Calculated properties

[r²SCAN+D3(BJ)-ATM+SOC] rock-salt HfN (Fm-3m), +2% biaxial strain in the (111) plane, other dimensions held: in-plane ρλ product = 6.998 10⁻¹⁶ Ω m², ρλ product along [001] = 7.089 10⁻¹⁶ Ω m², ΔE vs. the undeformed cell = 18.12 meV per atom, half-trace of the in-plane stress tensor (compression negative) = 12.05 GPa
[DFT-PBEsol] VTa₂W₃ intermetallic (P4/mmm): in-plane ρλ product = 5.971 10⁻¹⁶ Ω m², ρλ product along [001] = 7.394 10⁻¹⁶ Ω m², Hill-averaged Poisson ratio = 0.372, polycrystalline longitudinal sound velocity = 4.609 km s⁻¹, S-wave velocity of the polycrystalline material = 2.078 km s⁻¹, θ_D from elastic constants = 278.2 K
[DFT-r2SCAN] Sc₂PSe (P4/mmm): in-plane ρλ product = 14.89 10⁻¹⁶ Ω m², ρλ product along [001] = 15.06 10⁻¹⁶ Ω m²
[DFT-PBEsol] ScZrRuAu intermetallic (P4mm): in-plane ρλ product = 11.14 10⁻¹⁶ Ω m², ρλ product along [001] = 8.478 10⁻¹⁶ Ω m², Hill-averaged Poisson ratio = 0.354, polycrystalline longitudinal sound velocity = 4.526 km s⁻¹, S-wave velocity of the polycrystalline material = 2.149 km s⁻¹, θ_D from elastic constants = 275.6 K